{"compound": "Al4NiPt2Ru", "space_group": "Cmmm, no. 65", "system": "under biaxial strain of -2% in the (010) plane", "method": "DFT (LDA)", "calculated band gap [eV]": 0.00}